Computed values

[rigid-ion Morse (force field)] Zn3NiO4 (#65) (remark: not the ground state): compression modulus = 192 GPa
[MACE-MPA-0 (machine-learned potential)] Pb4SnSSe4 (#12): E_f = -0.54 eV atom⁻¹
[HISS] (110)-oriented Sr2Ru3O8 surface (#12), film thickness 16.2 Å: total magnetic moment per atom = 0.36 μ_B/atom
[DFT (PBEsol)] Zr2N2O (C2/m), (001) surface, 13.4 Å film: E_surf = 2.62 J m⁻²
[PET-OMat-S (machine-learned potential)] PdAu12Ag3 (#123), neutral Ag on the Au site (Ag_Au) (site 4 of 5), 32 atoms per supercell, pure elements as reference: formation energy E_f = -0.08 eV
[HSE06 hybrid DFT] La2Co3NiSi4 (#21), substitutional Al on the Co site (Al_Co) (site 1 of 3), substitution level 1/9: DOS near EF (about ±0.4 eV) = 0.276 states/eV per atom, DOS spin polarization near EF = 0.54 %, M_tot per cell = 13.69 Bohr magnetons, largest local spin magnetic moment μ_spin = 1.843 Bohr magnetons
[DFT (PBEsol)] CrP (I41md), (100) surface, 7.5 Å film (remark: doubtful): E_surf = 2.63 J m⁻²
[DFT (PBEsol)] LaCuO3 (#14), neutral O vacancy (V_O) (site 3 of 3), 40 atoms per supercell: computed HOMO-LUMO gap = 0.363 eV
[HSE06 hybrid DFT] MnSbTe (#156): total magnetic moment per atom = 1.00 μ_B/atom
[DFT-LDA] AsSeCl (#186), nanosheet, 5-layer slab: computed band gap Eg = 0.00 eV
[HSE06 hybrid DFT] Pd4AuIn3 (#123), neutral In on the Pd site (In_Pd) (site 2 of 2), 32 atoms per supercell: DOS near EF (about ±0.4 eV) = 0.275 states/eV per atom
[r2SCAN+SOC] (010)-oriented Mg2PtPd3 surface (#65), film thickness 6.1 Å: E_surf = 1.46 J m⁻²
[HSE06+D3] TiSnSe4 (#13): computed minimum direct energy gap = 0.770 eV
[HISS] MgAgAs-type LuPtSb: computed band gap Eg = 0.81 eV
[r2SCAN-L] Pt2Te3 (C2/m), Bi substituting for Pt (next to 6 Te), 1 in 12 (remark: doubtful: it includes the strain energy of another functional's geometry): substitutional energy = 1.51 eV
[DFT (PBEsol)] Zr2Co2Al (#71): compression modulus = 158 GPa
[DFT (PBEsol)] YAgS2 (P3m1): cell volume per atom = 22.3 A^3/atom
[HISS] TlFeBr3 (#62): total magnetic moment per atom = 0.80 μ_B/atom
[r2SCAN+D3(BJ)-ATM] Sc2MoO6 (P42/mnm), (001) surface, 13.9 Å film: E_surf = 1.60 J m⁻²
[BEEF-vdW] (110)-oriented MoNi2Zn surface (#123), film thickness 11.1 Å: DOS near EF (about ±0.2 eV) = 0.730 states/eV per atom
[HSE06+D3(BJ)] 4Ha-TaSe2, substitutional Ge on the Se site (Ge_Se) (site 1 of 4), substitution level 1/24: substitutional energy = 2.95 eV
[DFT (PBEsol)] V2IrTe6 (C2/m): min. internuclear distance = 2.637 Å
[HSE06 hybrid DFT] Ga4Al3P7 (#44), neutral P on the Al site (P_Al) (site 1 of 2), 28 atoms per supercell, pure elements as reference (remark: doubtful: it includes the strain energy of another functional's geometry): formation energy E_f = 3.72 eV
[HSE06 hybrid DFT] BaHfAs2O8 (C2/m): density ρ = 5.094 g cm⁻³, average nearest-neighbor distance ⟨dNN⟩ = 1.800 Å, a = 8.728 Å, b-axis length = 5.563 Å, cell length c = 7.980 Å, lattice parameter β (conventional cell) = 92.67 °
[r2SCAN meta-GGA] Y2Ni3TiGe4 (#115), substitutional Pd on the Ni site (Pd_Ni) (8-fold site), substitution level 1/12: a = 4.030 Å, cell length c = 10.30 Å, doped-site bond distance d_avg, averaged over the 8 nearest neighbours = 2.747 Å, ΔV_atom/V_atom = 0.706 %
[OFR2] ScTaAl4 (#216), neutral Ta vacancy (V_Ta), 24 atoms per supercell (remark: doubtful): DOS near EF (about ±0.4 eV) = 0.275 states/eV per atom
[DFT (PBEsol)] Cd5SSe3Te (#8), neutral S on the Se site (S_Se) (site 2 of 3), 30 atoms per supercell, pure elements as reference: formation energy E_f = -0.10 eV
[DFT (PBEsol)] CsCl-type CoSi (Pm-3m), W substituting for Co, 1 in 16: DOS near EF (about ±0.4 eV) = 0.629 states/eV per atom, DOS spin polarization near EF = -26.46 %, M_tot per cell = 6.981 Bohr magnetons, largest local spin magnetic moment μ_spin = 0.781 Bohr magnetons
[HSE06 hybrid DFT] RuRh2Pt6 (C2/m), (010) surface, 5.8 Å film: computed band gap Eg = 0.00 eV
[PBEsol+D3(BJ)] (11-20)-oriented InAuSb2 surface (#156), film thickness 6.4 Å: electron affinity (EA) = 4.45 eV
[HSE06 hybrid DFT] SrPdO3 (Cmcm): computed band gap Eg = 2.07 eV
[EV93] HfTiP (P31m), neutral P vacancy (next to 6 Hf and 3 Ti), 27-atom cell: DOS near EF (about ±0.4 eV) = 0.707 states/eV per atom